DFT results

Q: What does r2SCAN+rVV10 give for Cs3Cd2Br2Cl5 (I4/mmm)?
A: The electron band mass is 0.45 m_e.

Task: estimate the r2SCAN+U shifted to the HSE06 gap result for BaMo2F8 (Immm).
Answer: long-wavelength limit of the optical refractive index n_∞ 1.64, electronic part of the relative permittivity (ε_el) 2.69, refractive index at a wavelength of 589 nm 1.66, birefringence Δn at long wavelengths 0.069, birefringence at 589 nm 0.074 and Abbe number V_d 50

Q: What does r²SCAN give for Ag1 Ca1 La1 Mg1 (P4mm)?
A: The CIELAB lightness L* is 79, the a* coordinate in CIELAB color space is 1, the b* (CIELAB color) is 3 and the C* value in CIELAB color space is 3.

Task: estimate the r²SCAN result for Ag3 Au8 In1 (P2/m).
Answer: volume per atom 18 Å^3/atom

Q: What does r2SCAN+rVV10 give for Bi1 Ca2 N1 Sr1 (P4/mmm)?
A: The shortest Ca–N distance is 2.45 Å, the shortest Sr–N distance is 2.58 Å and the shortest Sr–Bi distance is 3.47 Å.

Task: estimate the r²SCAN result for lithium disilicate (Ccc2).
Answer: electron band mass 0.56 m_e

Task: estimate the r²SCAN result for Cu4 Si4 Y1 Zr2 (Immm).
Answer: interband ε_2 at 3 eV 17 and interband ε_2 at 5 eV 10

Task: estimate the r²SCAN result for Co5 Ir1 Ni4 (P1).
Answer: magnetic moment per atom 1.3 Bohr magnetons per atom